Within r²SCAN+rVV10, the etch step *ZrF5 + *O + HF(g) + HF(g) → *ZrF5-F + *O-H + HF(g) (HF splitting its H-F bond over ZrF5 and O, with a second HF as the proton's relay) on fluorinated monoclinic ZrO2(-111), with 18.0 F per nm² (1.33 nm² cell) (remark: other bonds change too; the saddle covers only a later part of the step; the surface is metastable, as it has a lower form) is found to have a Zr-F distance at the transition state (a bond that the reaction forms) of 1.93 Å, a F-H distance at the transition state (a bond that the reaction forms) of 0.93 Å, a O-H distance at the transition state (a bond that the reaction forms) of 1.23 Å, a F-H distance at the transition state (a bond that the reaction breaks, shorter of two) of 1.68 Å, a F-H distance at the transition state (a bond that the reaction breaks, longer of two) of 2.32 Å and a lower-bound value of the transition structure's imaginary frequency of 970 cm⁻¹.